formula	symmetry	case	method	remark	E_surf [J m⁻²]
cubic YNiSb(100)	F-43m	alternate slab termination, spin-restricted	r2SCAN	may be polar	1.31